DFT results

formula & space group & theory & remark & heat of formation [eV atom⁻¹] \\
\hline
orthorhombic RuCu3 & Pmmm, no. 47 & optB86b-vdW & - & 0.22 \\
Pd5Pt & Cmmm & HSE06 hybrid DFT & - & -0.02 \\
rhombohedral ordered Ga0.8Al0.2P0.2Sb0.8 & R3m, no. 160 & PET-MAD-S 1.6 (machine-learned potential) & - & -0.24 \\
rhombohedral KLaTe2 & R-3m, no. 166 & SCAN+rVV10 & - & -1.68 \\
CaAuPtGe2 & I-4m2 & r2SCAN meta-GGA & - & -0.59 \\
rhombohedral Pb3Cd2S2Se3 & R3m, no. 160 & HSE06 hybrid DFT & - & -0.59 \\
triclinic Sn3As2SeS5 & P1, no. 1 & PET-OMat-S (machine-learned potential) & - & -0.26 \\
hexagonal TaAu3 & P63/mmc, no. 194 & HSE06 hybrid DFT & doubtful: it includes the strain energy of another functional's geometry & 0.12 \\
monoclinic SrCa5O6 & C2/m, no. 12 & HSE06 hybrid DFT & - & -2.98 \\
tetragonal Mg4ZnAl & I422, no. 97 & DFT (PBEsol) & - & -0.02 \\
Zn2GeSiAs4 & I-4 & PBEsol+SOC & doubtful: it includes the strain energy of another functional's geometry & -0.15 \\
orthorhombic Ca2PSb2 & Immm, no. 71 & r2SCAN+SOC & - & -0.83 \\
tetragonal RuCd2 & I4/mcm, no. 140 & DFT (PBEsol) & - & 0.30 \\
Hf2NbC3 & P-3m1 & DFT-LDA & - & -0.90 \\
rhombohedral TiSHI & R3m, no. 160 & rVV10 & - & -0.89 \\
TiIrZnAl & F-43m & r2SCAN meta-GGA & - & -0.74 \\